{"formula": "Sc3InN4", "sg": "I4/mmm", "case": "(100) surface, 4.5 Å film", "xc": "AM05", "electron affinity (EA) [eV]": 2.23}
{"formula": "cobalt nickel arsenide CoNiAs2", "sg": "P-3m1", "case": "(11-20) surface, 5.4 Å film", "xc": "vdW-DF-C09", "remark": "doubtful: it includes the strain energy of another functional's geometry", "surface energy per unit area [J/m2]": 1.65}
{"formula": "indium gallium aluminum antimonide In2GaAl2Sb5", "sg": "R3m", "xc": "PET-MAD-S 1.6 (machine-learned potential)", "E_form [eV per atom]": -0.23}
{"formula": "Mn-Zn-Al compound Mn2ZnAl", "sg": "P4/mmm", "case": "(110) surface, 3.8 Å film", "xc": "DFT (LDA)", "work function φ [eV]": 4.38}
{"formula": "hcp Li", "sg": "P63/mmc", "case": "(0001) surface, 12.7 Å film", "xc": "DFT-PBE", "work function φ [eV]": 3.35, "lab value": "Li (phase not stated): work function 2.9 eV (relatively uncertain value, field emission)"}
{"formula": "zirconium titanium nitride ZrTiN2", "sg": "P-6m2", "case": "substitutional Ta impurity at the Zr site (Ta_Zr), 11.1% Ta", "xc": "DFT-r2SCAN", "length of lattice vector a [Å]": 3.057, "unit cell dimension c [Å]": 5.308, "⟨d⟩ from the doped site to its 6 NNs [Å]": 2.194, "volume change per atom [%]": -0.729}
{"formula": "W4S5Te3", "sg": "Pm", "case": "neutral Te vacancy (site 1 of 3), 24-atom cell, from the pure elements", "xc": "DFT (LDA)", "remark": "doubtful: it includes the strain energy of another functional's geometry", "ΔE_f [eV]": 2.33}
{"formula": "scandium aluminum nitride ScAlN2", "sg": "P3m1", "xc": "DFT (LDA)", "theoretical minimum vertical band gap [eV]": 3.210}
{"formula": "CaO (quicklime)", "case": "(001) slab, about 14 Å thick", "xc": "RPBE", "electron affinity (EA) [eV]": 1.10}
{"formula": "Cs2TiPS", "sg": "P2/m", "case": "Si substituting for P, 1 in 5", "xc": "DFT-PBEsol", "remark": "doubtful: it includes the strain energy of another functional's geometry", "energy of substitution [eV]": 1.27}
{"formula": "calcium lithium arsenide CaLiAs", "sg": "P-62m", "case": "(10-10) surface, 12.4 Å film", "xc": "PET-OMat-S (machine-learned potential)", "surface energy per unit area [J/m2]": 0.87}
{"formula": "(10-10) α-tantalum hemicarbide surface", "case": "13.4 Å film", "xc": "DFT (LDA)", "remark": "doubtful: it includes the strain energy of another functional's geometry", "surface energy per unit area [J/m2]": 4.25}
{"formula": "La-Sc compound La7Sc", "sg": "P-6m2", "xc": "DFT (LDA)", "remark": "doubtful: it includes the strain energy of another functional's geometry", "E_form [eV per atom]": 0.11}
{"formula": "indium gallium phosphide In2GaP3", "sg": "Imm2", "case": "neutral Ga vacancy defect (Vac_Ga), 30-atom cell, from the pure elements", "xc": "PET-OMat-S (machine-learned potential)", "ΔE_f [eV]": 4.25}
{"formula": "scandium indium nitride Sc4In3N7", "sg": "Cm", "case": "neutral Sc vacancy defect (Vac_Sc) (site 3 of 4), 42-atom cell", "xc": "DFT-PBEsol", "total magnetization of the cell [μB]": 1.01, "highest spin magnetic moment among all atomic sites [μB]": 0.181}
{"formula": "Sn3S2Se4", "sg": "Cm", "case": "2D sheet, 1 layer", "xc": "HSE06@PBE", "remark": "doubtful", "electron affinity (EA) [eV]": 5.13}